DFT results

At the DFT-r2SCAN level, an O atom (neighbours Ga at 1.83 Å (which has 4 O), Ga at 1.86 Å (3 O), Ga at 2.07 Å (5 O); 3.28 Å from the defect) at an O vacancy holding one H (charge 0; as H on metal; the missing O was bonded to 2 In and 1 Ga; nearest metals Ga at 2.0 Å, In at 2.0 Å, In at 2.1 Å, In at 3.7 Å and Ga at 3.7 Å) in a-InGaO (In:Ga = 1:1) (remark: not checked against measurements; a learned potential made the glass; it may ionize in a larger cell; this form is never the stable one in HSE06) shows a ¹⁷O Fermi contact term of -96.0 MHz, a principal ¹⁷O hyperfine coupling constant of smallest magnitude of -86.0 MHz, an intermediate-magnitude principal component of the oxygen-17 hyperfine interaction of -86.0 MHz and a largest-magnitude principal value of the ¹⁷O hyperfine tensor of -117 MHz. At the LAK on r²SCAN geometries level, an O atom (neighbours Ga at 1.84 Å (which has 4 O), Ga at 1.90 Å (4 O), In at 2.24 Å (4 O); 3.72 Å from the defect) at an O vacancy holding one H (charge 0; as H on metal; the missing O was bonded to 3 In and 1 Zn; nearest metals Zn at 1.8 Å, In at 1.9 Å, In at 2.3 Å, In at 2.3 Å and Ga at 3.5 Å) in InGaZnO₄ (amorphous) (remark: not checked against measurements; a learned potential made the glass; it may ionize in a larger cell; this form is never the stable one in HSE06) shows a ¹⁷O Fermi contact term of -61.6 MHz, a principal ¹⁷O hyperfine coupling constant of smallest magnitude of -55.7 MHz, an intermediate-magnitude principal component of the oxygen-17 hyperfine interaction of -56.0 MHz and a largest-magnitude principal value of the ¹⁷O hyperfine tensor of -73.2 MHz.